First-principles data

LaPtGaSi (space group Cmcm) / mBEEF / density of states within about 0.2 eV of the Fermi energy 0.422 states/eV per atom
Sr2Co3Ag4 intermetallic (space group Fmmm) / DFT (PBEsol) (remark: not the ground state) / net spin moment 0.4 μB/atom
Ga6Se3S2 (space group R-3m) / r2SCAN meta-GGA / calculated density 5.231 g/cm3 / avg. NN distance rNN 2.613 Å / lattice constant a 3.762 Å / lattice parameter c 55.90 Å / avg. 1NN shell distance (Ga site) 2.761 Å
AlGa3TeSeS2 (space group P1), P1 ordered phase, 50% dissimilar pairs / MACE-MPA-0+D3(BJ) (machine-learned potential) / incompressibility 30 GPa